Calculated properties

When CuPdS2 (Pmna) is calculated with r²SCAN, the electron-phonon coupling constant λ is 0.219 and the electrons' mean free path at 300 K is 9.193 nm.
When AlZrSr2O6 (Fm-3m) is calculated with r²SCAN, the electron-phonon coupling constant λ is 0.151 and the electrons' mean free path at 300 K is 6.757 nm.
We ran GGA-PBEsol on PdZr6Sb (Pm-3) (on the lattice of Ti6PdSb) and found that its electron-phonon coupling constant λ is 0.315 and its electrons' mean free path at 300 K is 5.906 nm.
When Nb4C3 (C2/m) is calculated with GGA-PBEsol, the electron-phonon coupling constant λ is 0.455 and the electrons' mean free path at 300 K is 6.524 nm.
We ran r²SCAN on YCd2 (Fd-3m) (on the lattice of Mg2Y) and found that its electron-phonon coupling constant λ is 0.663 and its electrons' mean free path at 300 K is 2.981 nm.
When GaZnZrCa (F-43m) is calculated with r²SCAN (remark: doubtful: two programs disagree under PBEsol), the electron-phonon coupling constant λ is 0.924.
We ran r²SCAN on TaHfB2 (Amm2) and found that its electron-phonon coupling constant λ is 0.320 and its electrons' mean free path at 300 K is 10.19 nm.
We ran r²SCAN on Ta3Ru (Immm) and found that its electron-phonon coupling constant λ is 0.279 and its electrons' mean free path at 300 K is 12.23 nm.
We ran GGA-PBEsol on face-centered tetragonal In (+0.8% uniaxial strain along [110]) and found that its electron-phonon coupling constant λ is 0.861 and its electrons' mean free path at 300 K is 10.07 nm. In experiments on unstrained In (fct, I4/mmm), the electron–phonon coupling constant is 0.834 (tunnelling spectroscopy).
When SnPd (P213) is calculated with GGA-PBEsol, the electron-phonon coupling constant λ is 0.267 and the electrons' mean free path at 300 K is 6.971 nm.
We ran GGA-PBEsol on TiRh2Zn (Fm-3m) and found that its electron-phonon coupling constant λ is 0.071 and its electrons' mean free path at 300 K is 33.86 nm.
We ran r²SCAN on Ru3TiSc2Si3 (Amm2) and found that its electron-phonon coupling constant λ is 0.378 and its electrons' mean free path at 300 K is 4.384 nm.
When ScYB4 (Pmmm) (1 + 1 superlattice) is calculated with r²SCAN, the electron-phonon coupling constant λ is 0.377 and the electrons' mean free path at 300 K is 9.894 nm.
We ran r²SCAN on MoGe (Cmcm) (on the lattice of MoSi) and found that its electron-phonon coupling constant λ is 0.336 and its electrons' mean free path at 300 K is 6.664 nm.
When TaGe (P213) is calculated with GGA-PBEsol, the electron-phonon coupling constant λ is 0.314 and the electrons' mean free path at 300 K is 8.490 nm.
When Ru3Mo (Pmm2) is calculated with GGA-PBEsol, the electron-phonon coupling constant λ is 0.666 and the electrons' mean free path at 300 K is 4.853 nm.
When Nb2VTiN2 (Imm2) (on the lattice of TiVMo2N2) is calculated with r²SCAN, the electron-phonon coupling constant λ is 0.704 and the electrons' mean free path at 300 K is 2.648 nm.
When RhHf3 (Fm-3m) is calculated with r²SCAN (remark: doubtful: two programs disagree under PBEsol), the electron-phonon coupling constant λ is 1.227.
When Pd2Ca3 (Immm) is calculated with r²SCAN, the electron-phonon coupling constant λ is 0.289 and the electrons' mean free path at 300 K is 10.97 nm.
When Cd2Pt (Cmcm) (on the lattice of PtAg2) is calculated with GGA-PBEsol, the electron-phonon coupling constant λ is 0.206 and the electrons' mean free path at 300 K is 22.23 nm.
We ran r²SCAN on Sc4NS3 (Cmmm) and found that its electron-phonon coupling constant λ is 0.363 and its electrons' mean free path at 300 K is 5.703 nm.
We ran GGA-PBEsol on CoPdSi2 (Pmc21) (on the lattice of IrPdSi2) and found that its electron-phonon coupling constant λ is 0.340 and its electrons' mean free path at 300 K is 5.851 nm.
We ran GGA-PBEsol on Zr3YN4 (Cmmm) and found that its electron-phonon coupling constant λ is 0.569 and its electrons' mean free path at 300 K is 6.759 nm.
We ran r²SCAN on Pd2GeSi (Pmc21) and found that its electron-phonon coupling constant λ is 0.323 and its electrons' mean free path at 300 K is 10.42 nm.
When ZnIr2Zr (Fm-3m) (on the lattice of ZrCu2Zn) is calculated with GGA-PBEsol, the electron-phonon coupling constant λ is 0.046 and the electrons' mean free path at 300 K is 60.30 nm.
We ran r²SCAN on Ta2VCN2 (Pm) and found that its electron-phonon coupling constant λ is 0.405 and its electrons' mean free path at 300 K is 6.454 nm.
When Sc4As3Te (Cmmm) is calculated with r²SCAN, the electron-phonon coupling constant λ is 0.175 and the electrons' mean free path at 300 K is 13.14 nm.
We ran r²SCAN on AlY (Pm-3m) and found that its electron-phonon coupling constant λ is 0.251 and its electrons' mean free path at 300 K is 10.69 nm.
When RuLiZn2 (Fm-3m) is calculated with r²SCAN, the electron-phonon coupling constant λ is 0.264 and the electrons' mean free path at 300 K is 10.06 nm.
We ran GGA-PBEsol on WVSiGe (Pmm2) (on the lattice of WTiSiGe) and found that its electron-phonon coupling constant λ is 0.463 and its electrons' mean free path at 300 K is 4.303 nm.
We ran GGA-PBEsol on MoTaB2 (Amm2) and found that its electron-phonon coupling constant λ is 0.508 and its electrons' mean free path at 300 K is 7.249 nm.
We ran GGA-PBEsol on Au2Pd3Ba (P6/mmm) (remark: doubtful) and found that its electron-phonon coupling constant λ is 0.229.